Simulation summary

Crystal & Space group & Method & Result \\
\hline
Zr8C3O2 & C2/m & linear response in r2SCAN & λ$_{ep}$ 0.52 \\
orthorhombic MgCd$_{2}$S$_{3}$ & Imm2 & r2SCAN+rVV10 & heat of formation -1.07 eV per atom \\